Simulation summary

r2SCAN gives RbReO4 (I41/a) a rubidium phonon band centre of 81 cm^-1, a rhenium phonon band centre of 188 cm^-1 and an oxygen phonon band centre of 453 cm^-1.